Calculated properties

| Formula | Symmetry | System | Functional | Remark | Result | observed |
|---|---|---|---|---|---|---|
| chalcopyrite As2GeZn | - | Se replacing Zn, 1 in 16 | MS0 | - | calculated maximum gap around the Fermi energy 0.353 eV; calculated energy of the lowest unoccupied state relative to the highest occupied state 0.353 eV | undoped As2GeZn (chalcopyrite, I-42d): band gap = 1.15 eV (at Γ) |
| ClO4PU | Cmcm | (001) slab, 7.0 Å film | DFT (r2SCAN) | - | maximum local spin moment 1.630 Bohr magnetons | - |
| double perovskite GeLa2MgO6 | - | Cu replacing Mg, 1 in 4 | TASK | - | total spin magnetic moment of the cell 1 Bohr magnetons; maximum local spin moment 0.675 Bohr magnetons | - |
| Co3GaSc4 | P4/mmm | neutral Co-on-Ga antisite defect, 32-atom cell | DFT-PBEsol | - | DOS near E_F (about ±0.4 eV) 0.574 states/eV per atom; spin polarisation of the electronic states near the Fermi level 8.35 %; total spin magnetic moment of the cell 3.058 Bohr magnetons; maximum local spin moment 0.658 Bohr magnetons | - |
| CoMgO6Y2 | R-3 | (11-20) slab, 10.8 Å film | r2SCAN+rVV10 | - | magnetic moment 0.2 Bohr magnetons per atom | - |
| Co3Si | P63/mmc | Ge replacing Si, 1 in 6 | DFT (r2SCAN) | - | lattice parameter along the a axis 4.907 Å; lattice constant c 3.923 Å; ⟨d⟩ from the doped site to its 12 NNs 2.458 Å; relative change in mean atomic volume 0.977 % | - |
| CaO6SrTi2 | I-42m | (100) slab, 10.8 Å film | rigid-ion Morse (force field) | - | specific surface energy 1.6 J/m^2 | - |
| KPPb | P63mc | C replacing P, 25% C | SCAN | - | total spin magnetic moment of the cell 0.998 Bohr magnetons; maximum local spin moment 0.259 Bohr magnetons | - |
| Al5As2P2Sb | R3m | (11-20) slab, 4.0 Å film | DFT (LDA) | - | ionisation energy 5.8 eV | - |
| BiCoCuSn | P3m1 | (11-20) slab, 6.1 Å film | DFT (r2SCAN) | - | average nearest-neighbor distance ⟨d_NN⟩ 2.537 Å; separation of the film's two opposite outermost atomic planes 4.374 Å; smallest interatomic separation 2.481 Å | - |
| Hf2Sn2S7Se | P3m1 | neutral Sn vacancy (next to 3 S and 3 Se), 36-atom cell, from the pure elements | TPSS | doubtful: it includes the strain energy of another functional's geometry | ΔE_f 2.7 eV | - |
| NbPd6Sc | P4/mmm | - | AM05 | - | DOS near E_F (about ±0.4 eV) 0.490 states/eV per atom | - |
| Ni2CuAl | I-4m2 | (100) surface, 5.3 Å film | EAM (force field) | - | specific surface energy 1.5 J/m^2 | - |
| MoN3NbZr | P-3m1 | - | DFT (r2SCAN) | - | lattice parameter along the a axis 3.001 Å; lattice constant c 16.70 Å | - |
| LaPd7 | Fm-3m | neutral La interstitial, 32-atom cell | DFT-PBEsol | - | DOS near E_F (about ±0.4 eV) 0.649 states/eV per atom | - |
| Pb2SnSTe2 | P3m1 | (11-20) surface, 6.6 Å film | hybrid DFT (HSE06) | - | ionisation energy 4.8 eV | - |
| Hf4Ni2PdPtSi4 | Pm | - | r2SCAN-L | - | average volume per atom 17 Å³/atom | - |
| Hg2SiTe4 | I-42m | - | r2SCAN+rVV10+SOC | - | hole effective mass m_h* harmonically averaged over directions 0.159 m_e | - |
| FeGeTa | Pnma | (010) slab, 5.7 Å film | PBEsol+DMFT | - | maximum PM-phase persistent d-shell moment 0.465 Bohr magnetons; max. instantaneous d moment 1.868 Bohr magnetons; quasiparticle mass enhancement 1.367 | - |
| AlAs4Ga7P4 | R3m | Cd replacing Ga (site 2 of 7), 14.3% Cd | mTASK | doubtful: the k-mesh, or the interpolation on it, may be too coarse | total spin magnetic moment of the cell 0.358 Bohr magnetons; maximum local spin moment 0.176 Bohr magnetons | - |
| Hf3O12Sr4Zr | P-1 | P replacing O (site 6 of 6), 1 in 24 | DFT (r2SCAN) | - | total spin magnetic moment of the cell 1 Bohr magnetons; maximum local spin moment 0.477 Bohr magnetons | - |
| Al4Cr | I4/m | (001) slab, 10.3 Å film | r2SCAN+SOC | - | magnetic moment 0.5 Bohr magnetons per atom | - |
| In8SSe4Te3 | Pm | neutral O in an interstitial position, 32-atom cell | r2SCAN+D3(BJ) | - | calculated maximum gap around the Fermi energy 0.915 eV; calculated energy of the lowest unoccupied state relative to the highest occupied state 0.915 eV | - |
| NbCo5 | F-43m | Zr substituting for Nb, 1 in 4 | DFT (r2SCAN) | - | lattice parameter along the a axis 6.630 Å; ⟨d⟩ from the doped site to its 16 NNs 2.812 Å; relative change in mean atomic volume 1.325 % | - |